{"formula": "Hf2GaN", "sg": "P6_3/mmc, #194", "case": "+0.5% uniaxial strain parallel to [1-100]", "xc": "GAM", "density of states within about 0.2 eV of the Fermi level [states/eV per atom]": 0.328, "energy relative to the unstrained cell [meV/atom]": 0.296, "uniaxial stress, positive in tension [GPa]": 1.279}
{"formula": "ordered TiGa0.5Al0.5", "sg": "Fm-3m, #225", "case": "fixed Sc2GaAl cell", "xc": "r²SCAN", "remark": "doubtful", "largest spin moment on one atom [μB]": 0.850}